Task: estimate the r²SCAN+rVV10 result for the KMgF3 (110) (Pm-3m)/LaAlO3 (10-14) (R-3c) interface, coincidence cell 2.
Answer: ideal work of separation (W_sep) 2.56 J m-2, smallest cross-interface atomic separation 1.91 Å and dipole potential step across the interface 0.0196 eV

Q: What does r²SCAN+rVV10 give for the YSb (100) (Fm-3m)/KCl (100) (Fm-3m) interface, coincidence cell 2 (remark: this method failed a lab check: work of separation)?
A: The ideal work of separation (W_sep) is 0.260 J m-2.